Crystal	Space group	Method	Mass per unit volume [g/cm3]	Energy above the convex hull of competing phases [meV/atom]	Energy of cohesion [eV/atom]
palmierite-type Nb2Ba3O8	R-3m	r2SCAN	5.32	24	6.35